DFT results

vdW-DF2 run on RuGe2 (Cmce) finished: mean density of states in a window of roughly ±0.4 eV centred on EF = 0.601 states/eV per atom
mBEEF run on Ca2NiO4 (I4/mmm), FM finished: mean density of states in a window of roughly ±0.4 eV centred on EF = 0.578 states/eV per atom, highest spin magnetic moment among all atomic sites = 0.330 μ_B